Relaxed structures from a DFT study of Mn on In's site at the P core of the perfect 60° dislocation in InP (F-43m)

They can include metastable forms and reference structures, such as a clean host or a free molecule. Learned potentials proposed many of the starting structures, and made any amorphous part.

The defect in the dipole's cell (In287MnP288, net moment 4 μB), relaxed in r2SCAN:
576
Lattice="19.6787 -20.5315 -0.9592 23.5939 20.5315 0.4259 0 0 16.707" pbc="T T T"
P 23.933 -3.848 -0.056
In 19.057 -2.968 -0.06
In 26.344 -2.99 -0.05
P 16.714 -3.876 0.047
P 21.713 -7.256 0.127
P 29.09 -7.188 0.142
In 24.12 -6.409 0.095
P 31.574 -3.566 0.096
P 21.514 -17.532 0.209
In 23.973 -16.657 0.203
P 24.141 -14.09 0.223
In 26.594 -13.263 0.231
P 26.646 -10.672 0.194
In 21.782 -9.817 0.201
In 29.083 -9.805 0.221
In 16.91 -6.419 0.209
In 31.517 -6.225 0.196
In 16.81 -16.683 0.269
P 16.953 -14.129 0.336
In 19.348 -13.241 0.262
P 19.381 -10.684 0.261
In 14.628 -9.86 0.397
P 14.557 -7.33 0.406
In 12.038 -3.232 0.414
In 34.201 -2.892 0.411
P 12.246 -10.715 0.534
In 9.814 -6.644 0.64
P 42.14 -0.466 0.583
In 37.473 0.436 0.616
P 35.001 -0.415 0.696
P 7.398 -7.342 0.762
P 9.752 -4.151 0.798
P 38.003 2.957 0.77
In 5.356 -2.928 0.929
In 33.45 4.065 0.942
In 35.86 7.3 0.889
P 33.442 6.571 1.002
P 6.067 -0.443 1.121
In 1.318 0.468 1.105
P 31.092 3.183 1.07
In 31.011 10.673 1.105
In 8.576 0.451 1.183
P 9.277 2.912 1.182
In 28.657 7.348 1.176
P 28.613 9.871 1.206
Mn 11.771 3.648 1.336
P 11.775 6.19 1.267
P 26.309 6.421 1.305
In 14.147 7.2 1.33
P 14.207 9.825 1.262
P 21.485 9.814 1.343
In 16.638 10.671 1.328
In 23.881 10.693 1.308
P 16.724 13.258 1.329
P 23.949 13.25 1.345
In 26.342 14.153 1.296
In 26.446 3.877 1.359
P 19.114 6.392 1.387
In 21.516 7.251 1.372
In 19.169 14.093 1.368
P 19.4 16.656 1.435
P 26.543 16.704 1.391
In 21.857 17.547 1.437
P 14.893 -0.531 1.512
P 16.853 2.967 1.456
P 24.106 2.959 1.473
In 19.258 3.827 1.48
In 17.255 0.422 1.634
P 22.159 -0.463 1.73
P 29.319 -0.419 1.718
In 24.523 0.427 1.716
P 20.281 -3.848 2.048
In 22.664 -2.988 2.007
In 31.421 0.858 2.024
P 27.678 -3.803 2.074
In 15.493 -2.997 2.103
In 30.119 -2.894 2.122
P 25.375 -7.245 2.195
In 20.49 -6.4 2.208
In 27.798 -6.382 2.213
P 17.937 -17.571 2.349
In 20.356 -16.658 2.304
P 20.526 -14.1 2.345
In 22.946 -13.233 2.312
P 22.994 -10.667 2.291
P 30.278 -10.723 2.323
In 25.419 -9.822 2.275
P 18.111 -7.274 2.297
P 32.729 -7.159 2.308
In 15.809 -13.24 2.436
In 18.193 -9.822 2.353
P 15.812 -10.702 2.474
In 13.363 -6.49 2.504
In 35.2 -6.388 2.455
P 13.217 -3.963 2.51
P 35.39 -3.808 2.507
In 11.05 -9.914 2.639
In 37.908 -2.992 2.568
P 11.014 -7.404 2.711
P 38.566 -0.486 2.698
In 41.019 0.431 2.678
In 34.048 0.681 2.825
In 6.281 -6.443 2.871
In 8.765 -3.167 2.928
In 36.951 3.92 2.871
P 6.368 -3.907 2.998
P 34.558 3.163 3.008
P 37.015 6.446 2.963
In 32.259 7.373 3.106
P 2.462 -0.429 3.181
In 4.935 0.47 3.214
P 5.484 2.996 3.245
In 8.009 3.785 3.24
In 29.916 4.048 3.171
P 32.219 9.886 3.177
P 9.548 -0.733 3.252
P 13.126 2.881 3.335
P 8.116 6.376 3.279
P 29.869 6.556 3.25
In 10.591 7.179 3.305
In 13.002 10.745 3.331
In 27.442 10.725 3.308
P 15.449 6.372 3.426
In 25.111 7.28 3.397
P 17.861 9.812 3.421
P 25.066 9.83 3.389
In 20.279 10.667 3.432
P 27.478 13.264 3.371
In 22.777 14.114 3.441
In 13.589 0.349 3.504
P 27.646 3.011 3.453
In 15.528 3.781 3.517
In 22.894 3.841 3.549
P 22.734 6.396 3.463
In 17.865 7.234 3.464
P 20.362 13.233 3.453
P 23.009 16.67 3.517
In 25.429 17.592 3.491
P 20.515 2.969 3.586
P 18.531 -0.453 3.767
P 25.758 -0.471 3.839
In 20.908 0.427 3.78
In 28.075 0.5 3.769
P 23.932 -3.847 4.121
In 19.046 -2.968 4.111
In 26.343 -2.989 4.127
P 16.701 -3.873 4.213
P 21.713 -7.255 4.303
P 29.09 -7.19 4.32
In 24.12 -6.409 4.271
P 31.574 -3.567 4.273
P 21.519 -17.533 4.385
In 16.81 -16.682 4.446
In 23.98 -16.659 4.375
P 24.143 -14.091 4.399
In 26.596 -13.266 4.399
In 19.348 -13.24 4.438
P 19.381 -10.683 4.438
P 26.646 -10.676 4.371
In 21.782 -9.816 4.377
In 29.081 -9.807 4.396
In 16.907 -6.413 4.382
In 31.516 -6.225 4.372
P 11.442 -0.634 4.394
P 16.954 -14.129 4.513
In 14.626 -9.851 4.57
P 14.553 -7.321 4.58
In 12.062 -3.081 4.626
In 34.2 -2.892 4.587
P 12.246 -10.712 4.711
In 9.823 -6.615 4.817
P 42.148 -0.466 4.757
In 37.471 0.436 4.792
P 7.409 -7.33 4.94
P 34.998 -0.414 4.873
P 38.003 2.956 4.946
P 9.804 -4.125 4.978
In 5.352 -2.928 5.106
In 33.45 4.066 5.119
In 35.86 7.303 5.066
P 31.092 3.184 5.247
P 33.443 6.572 5.179
P 6.058 -0.449 5.305
In 8.595 0.402 5.316
In 1.331 0.466 5.275
In 31.016 10.684 5.282
P 9.23 2.908 5.356
In 11.833 3.607 5.428
P 11.775 6.257 5.433
In 28.659 7.353 5.352
P 14.207 9.828 5.436
P 28.619 9.877 5.383
In 26.446 3.879 5.536
P 26.311 6.423 5.482
In 14.187 7.208 5.496
In 21.517 7.252 5.548
P 21.485 9.814 5.52
In 16.642 10.672 5.503
In 23.881 10.693 5.484
P 23.949 13.25 5.522
P 16.725 13.258 5.506
In 19.17 14.093 5.544
In 26.342 14.152 5.473
P 16.862 2.963 5.63
P 24.106 2.96 5.649
P 19.115 6.393 5.561
P 19.401 16.656 5.611
P 26.542 16.702 5.568
In 21.86 17.547 5.613
P 14.928 -0.544 5.681
In 19.264 3.829 5.657
In 17.27 0.419 5.822
P 22.156 -0.462 5.904
P 29.319 -0.419 5.895
In 24.521 0.427 5.892
P 20.276 -3.847 6.219
In 22.66 -2.988 6.182
In 31.421 0.859 6.204
P 27.678 -3.803 6.251
In 15.503 -2.999 6.292
In 30.118 -2.894 6.299
P 25.375 -7.246 6.372
In 20.488 -6.398 6.384
In 27.798 -6.382 6.39
P 17.939 -17.572 6.524
In 20.358 -16.658 6.477
P 20.527 -14.1 6.52
In 22.946 -13.232 6.486
P 22.994 -10.666 6.467
P 30.278 -10.726 6.5
In 18.192 -9.82 6.529
In 25.418 -9.822 6.451
P 18.108 -7.272 6.471
P 32.728 -7.162 6.485
In 15.809 -13.238 6.61
P 15.811 -10.7 6.646
In 35.2 -6.39 6.631
In 13.362 -6.483 6.681
P 13.224 -3.963 6.686
P 35.389 -3.809 6.682
In 37.906 -2.993 6.743
In 11.05 -9.908 6.815
In 41.019 0.431 6.849
P 11.014 -7.4 6.887
P 38.566 -0.486 6.872
In 6.283 -6.44 7.047
In 34.048 0.681 7.003
In 36.951 3.92 7.047
In 8.772 -3.167 7.094
P 37.015 6.447 7.139
P 6.372 -3.905 7.173
P 34.558 3.163 7.185
In 29.916 4.049 7.347
In 32.259 7.375 7.283
P 9.533 -0.728 7.446
P 2.457 -0.428 7.362
In 4.932 0.464 7.389
P 5.486 2.993 7.421
In 8.002 3.791 7.442
P 29.869 6.557 7.427
P 32.219 9.887 7.354
P 8.11 6.377 7.459
In 10.576 7.181 7.508
In 13.004 10.742 7.51
In 27.444 10.726 7.485
P 27.48 13.264 7.548
In 13.565 0.278 7.644
P 13.141 2.85 7.58
P 27.646 3.012 7.63
P 15.451 6.373 7.606
P 22.735 6.397 7.64
In 17.872 7.234 7.641
In 25.112 7.281 7.574
P 17.86 9.812 7.598
P 25.067 9.831 7.566
In 20.279 10.666 7.609
P 20.362 13.233 7.63
In 22.777 14.113 7.618
In 15.557 3.786 7.686
In 22.895 3.842 7.726
P 23.008 16.67 7.694
In 25.429 17.592 7.668
P 20.517 2.969 7.764
In 28.074 0.5 7.945
P 18.542 -0.455 7.952
P 25.756 -0.471 8.015
In 20.915 0.427 7.962
P 23.93 -3.847 8.296
In 19.053 -2.971 8.291
In 26.342 -2.989 8.303
In 24.118 -6.409 8.448
P 16.711 -3.877 8.398
P 31.574 -3.567 8.45
In 23.979 -16.655 8.55
P 26.645 -10.673 8.548
P 21.711 -7.254 8.479
P 29.09 -7.191 8.496
In 31.517 -6.226 8.55
P 21.519 -17.532 8.56
In 16.81 -16.684 8.62
P 24.141 -14.089 8.575
In 26.591 -13.261 8.582
In 19.349 -13.239 8.614
P 19.38 -10.682 8.614
In 21.781 -9.816 8.553
In 29.081 -9.808 8.576
In 16.909 -6.416 8.561
P 11.422 -0.637 8.592
P 16.954 -14.13 8.687
In 14.627 -9.855 8.745
P 14.556 -7.326 8.751
In 12.063 -3.088 8.795
In 34.201 -2.893 8.764
P 12.246 -10.713 8.886
P 42.138 -0.466 8.932
In 9.823 -6.614 8.994
P 35.002 -0.415 9.049
In 37.474 0.435 8.968
P 7.409 -7.332 9.117
P 38.004 2.956 9.122
P 9.802 -4.125 9.153
In 35.86 7.302 9.242
In 5.354 -2.93 9.28
In 33.45 4.066 9.295
In 1.316 0.469 9.447
P 31.092 3.184 9.423
P 33.442 6.571 9.355
P 6.047 -0.448 9.49
In 8.584 0.39 9.512
In 28.659 7.353 9.529
In 31.016 10.684 9.458
P 9.217 2.9 9.551
In 11.801 3.61 9.647
P 11.774 6.255 9.619
P 14.206 9.826 9.615
P 28.618 9.877 9.56
In 26.342 14.152 9.648
In 26.447 3.879 9.713
P 19.114 6.391 9.74
P 26.311 6.423 9.658
In 14.189 7.208 9.68
In 21.517 7.251 9.725
P 21.484 9.813 9.697
In 16.642 10.671 9.681
In 23.881 10.692 9.66
P 23.949 13.249 9.698
P 16.723 13.257 9.682
In 19.168 14.092 9.72
P 26.542 16.701 9.745
P 16.857 2.959 9.809
P 24.107 2.96 9.827
In 19.263 3.826 9.833
P 19.397 16.656 9.787
In 21.854 17.546 9.787
P 14.917 -0.55 9.861
In 17.262 0.41 9.996
P 22.16 -0.462 10.085
P 29.319 -0.419 10.071
In 24.524 0.428 10.07
P 20.28 -3.848 10.401
P 27.678 -3.804 10.427
In 22.663 -2.988 10.361
In 31.422 0.858 10.375
P 25.374 -7.245 10.548
In 15.505 -3.001 10.47
In 30.118 -2.895 10.476
P 22.993 -10.665 10.643
In 25.417 -9.822 10.63
In 20.49 -6.399 10.562
In 27.797 -6.383 10.567
P 17.937 -17.571 10.7
In 20.357 -16.659 10.653
P 20.526 -14.1 10.697
In 22.945 -13.232 10.665
P 30.278 -10.727 10.679
In 18.192 -9.82 10.707
P 18.109 -7.271 10.651
P 32.728 -7.162 10.662
In 15.81 -13.243 10.786
P 15.813 -10.705 10.819
In 35.2 -6.39 10.809
In 13.364 -6.497 10.851
P 13.229 -3.979 10.852
P 35.389 -3.81 10.86
In 37.907 -2.993 10.921
In 11.05 -9.914 10.991
In 41.019 0.431 11.029
P 11.014 -7.406 11.062
P 38.566 -0.486 11.05
In 6.282 -6.443 11.223
In 34.048 0.681 11.177
In 36.951 3.919 11.223
P 6.372 -3.908 11.348
In 8.772 -3.175 11.271
P 37.015 6.445 11.314
P 34.558 3.162 11.361
P 2.434 -0.427 11.535
In 29.916 4.047 11.524
In 32.259 7.372 11.459
P 32.218 9.884 11.53
In 4.896 0.475 11.554
P 5.478 2.997 11.599
In 7.994 3.8 11.637
P 8.107 6.383 11.639
P 29.868 6.555 11.603
P 9.545 -0.738 11.652
In 10.575 7.18 11.702
P 25.066 9.83 11.742
In 13.003 10.742 11.69
In 27.443 10.725 11.661
P 27.478 13.263 11.724
In 13.583 0.286 11.841
P 13.137 2.849 11.773
P 27.646 3.011 11.807
P 15.449 6.372 11.787
P 22.734 6.396 11.817
In 17.871 7.234 11.82
In 25.111 7.28 11.751
P 17.859 9.811 11.775
In 20.278 10.665 11.786
P 20.359 13.231 11.806
In 22.774 14.112 11.793
In 25.419 17.591 11.839
P 20.515 2.968 11.941
In 15.557 3.786 11.87
In 22.894 3.841 11.903
P 23.001 16.669 11.869
P 18.54 -0.455 12.126
In 20.915 0.427 12.138
In 28.076 0.499 12.122
P 25.759 -0.471 12.193
P 23.933 -3.848 12.474
In 19.052 -2.971 12.47
In 26.344 -2.99 12.48
In 24.119 -6.409 12.625
P 16.706 -3.871 12.582
P 31.574 -3.567 12.626
P 21.514 -17.532 12.737
In 23.972 -16.654 12.73
P 26.645 -10.673 12.725
In 21.782 -9.817 12.731
P 21.712 -7.255 12.656
P 29.09 -7.191 12.672
In 16.909 -6.413 12.74
In 31.516 -6.226 12.727
In 16.81 -16.683 12.798
P 24.141 -14.088 12.753
In 26.593 -13.263 12.77
In 19.348 -13.241 12.791
P 19.381 -10.683 12.791
In 29.082 -9.808 12.756
P 11.44 -0.672 12.766
P 16.953 -14.129 12.865
In 14.63 -9.867 12.92
P 14.561 -7.339 12.92
In 34.201 -2.892 12.941
In 12.072 -3.124 12.962
P 12.246 -10.717 13.062
P 42.14 -0.466 13.113
In 37.472 0.436 13.146
In 9.823 -6.63 13.17
P 34.999 -0.414 13.225
P 7.407 -7.337 13.292
P 9.803 -4.14 13.327
P 38.003 2.956 13.299
In 5.337 -2.932 13.443
In 35.86 7.299 13.418
In 33.45 4.064 13.471
P 33.442 6.569 13.531
In 1.318 0.469 13.633
P 31.092 3.182 13.6
In 31.014 10.678 13.634
P 6.003 -0.441 13.653
In 8.502 0.415 13.651
P 9.21 2.9 13.735
In 28.658 7.35 13.705
P 28.616 9.874 13.736
P 11.77 6.25 13.806
P 26.31 6.422 13.835
P 14.205 9.826 13.793
In 23.879 10.691 13.837
In 26.337 14.151 13.823
In 11.818 3.599 13.869
In 26.446 3.877 13.889
P 19.113 6.392 13.918
In 14.183 7.207 13.862
In 21.516 7.251 13.902
P 21.483 9.813 13.873
In 16.64 10.671 13.859
P 23.945 13.248 13.874
P 16.723 13.257 13.86
In 19.169 14.092 13.898
P 26.529 16.701 13.917
P 16.854 2.962 13.993
P 24.106 2.959 14.003
In 19.261 3.827 14.011
P 19.399 16.656 13.965
In 21.856 17.546 13.967
P 14.912 -0.534 14.064
P 29.32 -0.419 14.249
In 17.27 0.415 14.171
In 24.524 0.427 14.247
P 22.16 -0.463 14.261
In 22.664 -2.989 14.537
P 20.281 -3.849 14.577
P 27.678 -3.803 14.604
In 31.421 0.858 14.558
P 25.375 -7.245 14.725
In 20.491 -6.4 14.739
In 27.798 -6.382 14.743
In 15.507 -2.99 14.658
In 30.119 -2.895 14.653
In 20.356 -16.658 14.833
In 22.945 -13.233 14.843
P 22.994 -10.666 14.821
In 25.418 -9.821 14.807
P 18.11 -7.273 14.827
P 32.729 -7.161 14.838
P 17.936 -17.571 14.878
P 20.525 -14.1 14.874
P 30.278 -10.728 14.854
In 18.192 -9.822 14.883
In 15.81 -13.241 14.965
P 15.812 -10.702 15.002
In 13.374 -6.53 15.024
In 35.2 -6.389 14.986
P 13.244 -4.012 15.016
P 35.389 -3.809 15.037
In 37.907 -2.993 15.099
In 11.048 -9.921 15.168
P 11.014 -7.413 15.24
P 38.565 -0.486 15.227
In 41.017 0.432 15.207
In 6.27 -6.459 15.396
In 8.729 -3.227 15.431
In 34.049 0.681 15.356
In 36.952 3.919 15.401
P 6.331 -3.923 15.518
P 34.558 3.163 15.538
P 37.015 6.446 15.492
In 32.258 7.37 15.636
P 2.446 -0.427 15.72
In 29.916 4.046 15.7
P 32.216 9.881 15.707
P 9.417 -0.752 15.774
In 4.91 0.479 15.752
P 5.473 3 15.776
In 7.994 3.787 15.839
P 8.114 6.376 15.817
P 29.867 6.554 15.78
In 27.438 10.719 15.837
In 10.59 7.174 15.909
In 25.11 7.278 15.927
P 25.062 9.827 15.919
In 13.001 10.743 15.869
P 27.467 13.256 15.9
P 27.645 3.01 15.983
In 15.535 3.802 16.046
P 15.449 6.386 15.968
P 22.733 6.395 15.993
In 17.869 7.238 15.998
P 17.861 9.814 15.953
In 20.279 10.667 15.963
P 20.361 13.233 15.983
In 22.777 14.113 15.972
P 23.006 16.67 16.048
In 25.426 17.591 16.022
In 13.681 0.462 16.051
P 13.097 2.938 16.051
P 20.515 2.969 16.118
In 22.893 3.841 16.079
P 18.54 -0.454 16.304
In 20.914 0.428 16.315
In 28.075 0.499 16.299
P 11.468 -0.847 16.389
P 25.758 -0.472 16.37
